Simulation summary

r2SCAN meta-GGA run on Cd-doped InAlP₂ (P-4m2, 3.12% of In sites substituted, 3.4×10²⁰ cm⁻³), neutral dopants periodically arranged in the ordered alloy, cell fixed to the undoped r2SCAN one, site point group -42m (remark: not checked against measurements) finished: mean nearest-neighbor distance of Cd = 2.544 Å, displacement of Cd from the lattice site = 0.00 Å, mean nearest-neighbor distance of the replaced atom in the undoped host = 2.538 Å
r2SCAN meta-GGA run on cadmium-doped silicon (Fd-3m) with a substitutional dopant concentration of 3.9×10²⁰ cm⁻³ (0.781 at.%), periodic dopant array, charge state q = 0, cell fixed to the undoped r2SCAN lattice, local symmetry -43m (remark: not checked against measurements) finished: mean nearest-neighbor distance of Cd = 2.515 Å, displacement of Cd from the lattice site = 0.00 Å, magnetic moment per dopant = 1.08 μB, mean nearest-neighbor distance of the replaced atom in the undoped host = 2.357 Å